First-principles data

formula; symmetry; theory; volume [Å³/atom]
Al1 Cu1 Ni2; No. 10; PBEsol; 11